Calculated properties

formula, system, method, remark, result
reaction [Co(CH₂N₅)(H₂O)₅]⁺ ⇌ [Co(CH₂N₅)(OH)(H₂O)₃] + H₂O + H⁺ in aqueous solution, "ligand, in any protonation state: 5-aminotetrazolate", LC-ωPBE-D3(BJ)/SMD//B3LYP-D4 with no outer waters and a literature proton hydration energy, the same calculation in ωB97M-V/SMD missed its lab check; the method's mean absolute error on like measurements is 4.1 log units, pK_a at 25 °C 10.4
aqueous reaction of [Ge(C₂H₄NO₂)(OH)₄]⁻ with H₂O to give [Ge(C₂H₄NO₂)(OH)₅]²⁻ and H⁺, "ligand, in any protonation state: glycinate", ωB97M-V/SMD//B3LYP-D4 with 12 explicit outer waters plus a DLPNO-CCSD(T) correction found without them, the same calculation in ωB97M-V/SMD missed its lab check; the method's mean absolute error on like measurements is 1.9 log units, pK_a at 25 °C 16.1
formation of [TiO(OH)₃]⁻ from [Ti(OH)₄(H₂O)₂] in aqueous solution with release of 2 H₂O and one H⁺, -, ωB97M-V/SMD//B3LYP-D4 with no outer waters and a literature proton hydration energy, this method missed its lab check; the method's mean absolute error on like measurements is 4.1 log units, "pK_a at 25 °C 1.6; standard free energy of reaction (ΔG°_r, 25 °C) 9.2 kJ/mol"
ionization of [Zn(H₂O)₆]²⁺ in water to H⁺ and the conjugate base [Zn(OH)(H₂O)₅]⁺, -, ωB97M-V/SMD//B3LYP-D4 with no outer waters and a literature proton hydration energy, this method missed its lab check; the method's mean absolute error on like measurements is 4.1 log units, "pK_a at 25 °C 7.8; standard free energy of reaction (ΔG°_r, 25 °C) 44.6 kJ/mol"
deprotonation of C₂H₆NO₂⁺ to C₂H₅NO₂ and H⁺ in aqueous solution, "ligand, in any protonation state: glycinate", r2SCAN-D4/SMD//B3LYP-D4 with 12 explicit outer waters, the method's mean absolute error on like measurements is 2.0 log units; a structure keeps a stray imaginary mode, pK_a at 25 °C 0.1
reaction [Mn(H₂O)₆]³⁺ ⇌ [Mn(OH)(H₂O)₅]²⁺ + H⁺ in aqueous solution, -, r2SCAN-D4/SMD//B3LYP-D4 with 12 explicit outer waters, the same calculation in ωB97M-V/SMD missed its lab check; the method's mean absolute error on like measurements is 2.6 log units; a structure keeps a stray imaginary mode, pK_a at 25 °C -3.4
the aqueous equilibrium [In(HSO4)(H2O)5]²⁺ ⇌ [In(SO4)(H2O)5]⁺ + H⁺, "ligand, in any protonation state: sulfate", r2SCAN-D4/SMD//B3LYP-D4 with 12 explicit outer waters, the same calculation in ωB97M-V/SMD missed its lab check; the method's mean absolute error on like measurements is 2.6 log units, pK_a at 25 °C -5.2
ionization equilibrium [Se(OH)₃]⁺ ⇌ H⁺ + [SeO(OH)₂] in aqueous media, -, PBE0-D3(BJ)/SMD//B3LYP-D4 with 12 explicit outer waters, the same calculation in ωB97M-V/SMD missed its lab check; the method's mean absolute error on like measurements is 2.2 log units, pK_a at 25 °C -2.6
aqueous equilibrium [Ce(NH3)(H2O)8]⁴⁺ ⇌ [Ce(NH3)(OH)(H2O)7]³⁺ + H⁺, -, r2SCAN-D4/SMD//B3LYP-D4 with 12 explicit outer waters, the same calculation in ωB97M-V/SMD missed its lab check; the method's mean absolute error on like measurements is 2.6 log units, pK_a at 25 °C -3.2
conversion of aqueous [Sr(NH₃)(H₂O)₈]²⁺ to [Sr(NH₃)(OH)(H₂O)₅]⁺ and H⁺ accompanied by loss of 2 H₂O molecules, -, ωB97M-V/C-PCM//B3LYP-D4 with no outer waters and a literature proton hydration energy, the same calculation in ωB97M-V/SMD missed its lab check, pK_a at 25 °C 16.7
reaction [Ga(C₂H₈N₂)(H₂O)₄]³⁺ ⇌ [Ga(C₂H₈N₂)(OH)(H₂O)₃]²⁺ + H⁺ in aqueous solution, "ligand, in any protonation state: ethylenediamine", DLPNO-CCSD(T)/CBS//B3LYP-D4 plus ωB97M-V/SMD solvation with no outer waters and a literature proton hydration energy, the same calculation in ωB97M-V/SMD missed its lab check; the method's mean absolute error on like measurements is 4.4 log units, pK_a at 25 °C -2.1
the aqueous equilibrium [Hg(OH)(H2O)2]⁺ ⇌ [Hg(OH)2(H2O)] + H⁺, -, LC-ωPBE-D3(BJ)/SMD//B3LYP-D4 with no outer waters and a literature proton hydration energy, the same calculation in ωB97M-V/SMD missed its lab check; the method's mean absolute error on like measurements is 4.1 log units, pK_a at 25 °C -0.3
aqueous-phase deprotonation [Fe(C₂H₅NO₂)(OH)(H₂O)₄]²⁺ → [Fe(C₂H₄NO₂)(OH)(H₂O)₃]⁺ + H⁺ + H₂O, "ligand, in any protonation state: glycinate", LC-ωPBE-D3(BJ)/SMD//B3LYP-D4 with no outer waters and a literature proton hydration energy, the same calculation in ωB97M-V/SMD missed its lab check; the method's mean absolute error on like measurements is 4.1 log units, pK_a at 25 °C 0.1
the aqueous equilibrium C4H6O5 ⇌ C4H5O5⁻ + H⁺, "ligand, in any protonation state: L-malate", r2SCAN-D4/SMD//B3LYP-D4 with 12 explicit outer waters, the method's mean absolute error on like measurements is 2.0 log units, pK_a at 25 °C 5.4
ionization of [Co(C₂H₃N₃)(H₂O)₅]²⁺ in water to H⁺ and the conjugate base [Co(C₂H₂N₃)(H₂O)₅]⁺, "ligand, in any protonation state: 1,2,4-triazole", PBE0-D3(BJ)/SMD//B3LYP-D4 with 12 explicit outer waters, the same calculation in ωB97M-V/SMD missed its lab check; the method's mean absolute error on like measurements is 2.2 log units, pK_a at 25 °C 4.3
the aqueous equilibrium [PO(OH)3] ⇌ [PO2(OH)2]⁻ + H⁺, -, r2SCAN-D4/SMD//B3LYP-D4 with 12 explicit outer waters, the same calculation in ωB97M-V/SMD missed its lab check; the method's mean absolute error on like measurements is 2.6 log units, pK_a at 25 °C -0.3